Compound & Space group & System & Theory & Remark & Solute–vacancy binding enthalpy at 0 K (positive when the pair is bound) [eV] \\
\hline
cubic ZrC & No. 225 & vacancy-assisted Rh migration, on C's site, paired with a vacancy of C & r²SCAN & not checked against measurements & 0.29 \\
TaSi2 & P6222 & Y migration by the vacancy mechanism, on Ta's site, paired with a vacancy of Ta & PBEsol on r2SCAN geometries & not checked against measurements & 0.22 \\
cubic AlSc & No. 221 & vacancy-assisted Ag migration, on Sc's site, paired with a vacancy of Sc & RPBE on r2SCAN geometries & not checked against measurements & 0.08 \\
orthorhombic TiSi$_2$ & No. 63 & vacancy-assisted Ag migration, on Si's site, paired with a vacancy of Si, axes a < c < b & RPBE on r2SCAN geometries & not checked against measurements & -0.16 \\